[rVV10] S2Se8Sn4Zr (P1), Va_Se× (site 2 of 8), relative to the pure elements, supercell of 30 atoms: defect formation energy = 0.64 eV
[DD-PBE0] baddeleyite-type NOTa, Y_Ta, on 1 of 8 sublattice sites: calculated largest gap near EF = 2.486 eV, calculated energy gap between occupied and unoccupied states = 2.486 eV [measured: undoped NOTa (P21/c): band gap 2.5 eV]
[HSE] AlO6Pb2Ta (Fm-3m): lattice constant a = 7.838 Å
[rev-vdW-DF2] Ag4SrZn (P-6m2): calculated band gap Eg = 0.00 eV
[TASK] CuF6NaSr (P312), Ar_i×, 27 atoms per supercell: calculated largest gap near EF = 7.675 eV, calculated energy gap between occupied and unoccupied states = 1.534 eV
[r²SCAN] Ba3CaO4 (Pm-3m): isotropic shear modulus μ (Hill approximation) = 42.17 GPa, E_VRH = 107.9 GPa, VRH Poisson's ratio = 0.279, longitudinal wave velocity of the polycrystalline aggregate = 5.038 km s⁻¹, shear sound speed (polycrystalline) = 2.789 km s⁻¹, Debye temperature from elastic constants = 342.2 K
[r2SCAN+rVV10] BaVS2O8 (R-3), W substituting for V, 1 in 4: energy of substitution = 6.58 eV
[LDA] CaCu3S3 (R-3): density of states within about 0.4 eV of the Fermi energy = 0.586 states/eV per atom
[HSE] CdTe4Zn3 (R3m), (11-20) surface plane, slab thickness = 8.7 Å: calculated band gap Eg = 2.51 eV
[r²SCAN] Pd2Au3In2 (C2/m), (001) surface, 13.2 Å film: average nearest-neighbour interatomic distance = 2.787 Å, film thickness (nucleus to nucleus) = 11.88 Å, smallest interatomic separation = 2.778 Å
[GGA-PBEsol] PtRh5 (P4/mmm), (110) surface plane, slab thickness = 3.8 Å: density of states within about 0.2 eV of the Fermi energy = 2.212 states/eV per atom
[r²SCAN] LiCaBi (Pnma), (100) surface, 7.7 Å film: electron affinity (EA) = 2.83 eV